Calculated properties

When monoclinic Al<sub>6</sub>N<sub>5</sub>P (Cm, #8) is calculated with PET-OMat-S (machine-learned potential), the shear modulus (Hill average) is 90.07 GPa, the Young's modulus (Hill average) is 226.6 GPa, the Poisson's ratio (Hill average) is 0.258, the Vickers hardness (empirical estimate) is 13.60 GPa, the longitudinal speed of sound in a polycrystal is 9.513 km/s and the transverse speed of sound in a polycrystal is 5.433 km/s.
We ran PBE+D3(BJ) on tetragonal CdSnO<sub>2</sub> (I4mm, #107) and found that its energy of formation is -1.13 eV/atom.
We ran SevenNet-l3i5 (machine-learned potential) on Fe2Pt3Co3 (P4mm) and found that its bulk modulus is 221 GPa.
We ran HSE06@PBE on β-quartz silicon(IV) oxide (biaxially strained by +3% in the (10-10) plane) and found that its computed band gap is 7.09 eV. As measured, unstrained SiO2 (quartz, P3121) has a band gap of 9.0 eV (approximate).
When Li5TaO5 (C2/m) (-0.75% uniaxial strain along [100]) is calculated with PET-MAD-S 1.6 (machine-learned potential), the volume is 9.6 Å³/atom.
We ran r2SCAN on monoclinic HfO2 (P21/c) and found that its computed band gap is 4.58 eV. Measurements on it find a band gap of 6.0 eV (monoclinic, approximate).
When tetragonal RuPd (P4/mmm, #123) is calculated with r2SCAN, the lowest optical phonon at the zone centre (negative if imaginary) is 157.7 cm⁻¹.
We ran revPBE on α-PbO2-type tin(IV) oxide (Pbcn, #60) and found that its energy of formation is -1.34 eV/atom. In the lab, SnO2 (P42/mnm) shows a formation enthalpy of -577.6 kJ/mol (298 K).